First-principles data

HISS gives LaTi2Si2N (I4/mmm) a lowest q = 0 optical phonon frequency ν_opt (minus sign if imaginary) of 101.8 1/cm.
HSE06 gives CuAg3Si2Se6 (P1, no. 1) (at 1.5 GPa) a lowest q = 0 optical phonon frequency ν_opt (minus sign if imaginary) of 27.52 1/cm.
r2SCAN predicts that Zn3PdAg (C2/c, no. 15) has a lowest q = 0 optical phonon frequency ν_opt (minus sign if imaginary) of 44.77 1/cm.
PET-OMat-S (machine-learned potential) predicts that L1₂-ordered Pt3Ag (+1% uniaxial strain along [110]) has a lowest q = 0 optical phonon frequency ν_opt (minus sign if imaginary) of 107.3 1/cm.
PBEsol predicts that K2ScCl5 (P4/mmm, no. 123) has a lowest q = 0 optical phonon frequency ν_opt (minus sign if imaginary) of -35.43 1/cm, an average high-frequency dielectric constant of 2.705, a static refractive index n(0) averaged over directions of 1.645 and an optical anisotropy Δn (n_e − n_o) of 0.042.
PET-MAD-S 1.6 (machine-learned potential) gives MgGa4P4S (R3m, no. 160) a lowest q = 0 optical phonon frequency ν_opt (minus sign if imaginary) of 48.30 1/cm.
PET-OMat-S (machine-learned potential) gives Mn2NiPt9 (P-3m1) a lowest q = 0 optical phonon frequency ν_opt (minus sign if imaginary) of 64.79 1/cm.
r2SCAN predicts that TaRh2In (Fm-3m) has a lowest q = 0 optical phonon frequency ν_opt (minus sign if imaginary) of 78.23 1/cm.
PBEsol gives ZrTaAu8 (Cmmm, no. 65) a lowest q = 0 optical phonon frequency ν_opt (minus sign if imaginary) of 58.87 1/cm.
PBEsol gives InGa3Al2As6 (Pmm2, no. 25) a lowest q = 0 optical phonon frequency ν_opt (minus sign if imaginary) of 47.93 1/cm, an average lattice thermal conductivity at room temperature of 17.65 W m⁻¹ K⁻¹ and an isotropic average of the lattice thermal conductivity tensor at room temperature in the absence of isotopic disorder of 17.78 W m⁻¹ K⁻¹.
PBEsol predicts that L21 NbCo2Al (+1.6% biaxial strain in the (001) plane, other dimensions held) has a lowest q = 0 optical phonon frequency ν_opt (minus sign if imaginary) of 197.9 1/cm.
r2SCAN predicts that ordered Mg0.75Cd0.25Te (P-43m, no. 215) has a lowest q = 0 optical phonon frequency ν_opt (minus sign if imaginary) of 46.18 1/cm, an average lattice thermal conductivity at room temperature of 7.495 W m⁻¹ K⁻¹ and an isotropic average of the lattice thermal conductivity tensor at room temperature in the absence of isotopic disorder of 7.726 W m⁻¹ K⁻¹.